DFT results

crystal  space group  case  method  remark  result  expt.
rhombohedral In7NAs6  R3m  -  GGA-PBEsol  -  shear modulus (Hill average) 23.86 GPa; Young's modulus (Hill average) 63.10 GPa; elastic constant C11 91.87 GPa; elastic constant C12 45.25 GPa; elastic constant C13 36.82 GPa; elastic constant C33 111.8 GPa  -
BaCu4As2  Cmmm  -  PET-OMAD-S (machine-learned potential)  -  lowest optical phonon at the zone centre (negative if imaginary) 26.89 cm⁻¹  -
trigonal MoTiS3Se  P3m1  +0.75% axial strain in the [11-20] direction  rVV10  -  volume 20 Å³ per atom  -
trigonal Tc2CaO8  P-3m1  -  HSE06+D3  doubtful: it relaxed to a cell whose proportions differ from the given one's by over 8%; without LO-TO splitting  highest zone-center phonon 1014 cm⁻¹  -
CdSiS3  R-3  -  r²SCAN  -  volume 19 Å³ per atom  -
BaSb2O6  P4/mmm  -1% biaxial strain in the (001) plane  HSE  without LO-TO splitting  highest zone-center phonon 945 cm⁻¹  -
BaPBiO6  P312  on the lattice of BaVBiO6  r²SCAN  -  lowest optical phonon at the zone centre (negative if imaginary) 83.44 cm⁻¹  -
Mg3MoP4  Pmn21  -  HISS+SOC  without LO-TO splitting  highest zone-center phonon 448 cm⁻¹  -
tetragonal Ga4NAs2Sb  I-42m  0.5 GPa  PET-OMAD-S+D3(BJ) (machine-learned potential)  without LO-TO splitting  highest zone-center phonon 548 cm⁻¹  -
cubic AlIrRuHf  F-43m  +1% axial strain in the [111] direction  MACE-MPA-0 (machine-learned potential)  without LO-TO splitting  highest zone-center phonon 289 cm⁻¹  -
Nb4Cu  Fmmm  -  PET-OMAD-S (machine-learned potential)  -  volume 16 Å³ per atom  -
rhombohedral Bi2Zr3  R-3m  -  DFT-LDA  -  volume 24 Å³ per atom  -
tetragonal AgNa2Au  I-4m2  -  DFT-LDA  -  density of states within about 0.4 eV of the Fermi level 0.278 states/eV per atom  -
cubic diamond (carbon)  -  +1.2% axial strain in the [111] direction  PBEsol+D3(BJ)  -  calculated band gap 4.1 eV  unstrained C (diamond, Fd-3m): band gap = 5.4 eV (300 K)
tetragonal LiZr5  P4/mmm  -  MACE-MPA-0 (machine-learned potential)  -  bulk modulus 53 GPa  -
rhombohedral CdMgSeTe  R3m  3 GPa  WC  -  calculated band gap 1.1 eV  -
tetragonal Cu2HfMg  P4/mmm  -  PET-OMat-S (machine-learned potential)  -  formation energy -0.1 eV per atom  -
monoclinic HgCdSTe  Cm  -  optB88-vdW  -  formation energy -0.3 eV per atom  -
tetragonal ScFe2WN  P4/mmm  -  optB88-vdW  -  magnetic moment 0.0 μB per atom  -
trigonal LaH2I  P-3m1  -  vdW-DF3-opt2  -  lowest optical phonon at the zone centre (negative if imaginary) 35.56 cm⁻¹  -
LuAu2GaS4  I-4  -  r²SCAN  -  density 6.916 g/cm³; mean distance to the nearest neighbour 2.376 Å; lattice constant a 5.625 Å; lattice constant c 11.64 Å; mean distance from the Au site to its 4 nearest neighbours 2.517 Å  -
tetragonal AuPd3  I4/mmm  -2.25% (100) biaxial strain, out-of-plane dimension fixed  GGA-PBEsol  -  density of states within about 0.2 eV of the Fermi level 1.487 states/eV per atom; mean Fermi velocity 2.594 10⁵ m/s; energy relative to the unstrained cell 20.88 meV/atom; mean in-plane stress, positive in tension -10.64 GPa  -
monoclinic LuAcNa2S4  P2/m  using the Na2AcLuSe4 cell parameters  HSE  -  mean distance to the nearest neighbour 2.911 Å; mean distance from the S site to its 6 nearest neighbours 3.039 Å  -
rhombohedral molybdenum disulfide  -  1 GPa  rev-vdW-DF2  -  calculated band gap 0.8 eV  -